First-principles data

[r2SCAN, with a core hole] P2SSc3 (P6_3/mmc), element: S: average S 2p3/2 core-electron binding energy (CEBE) in the core-hole approach = 162.46 eV, ΔEB of S 2p3/2 (max − min over sites) = 0.00 eV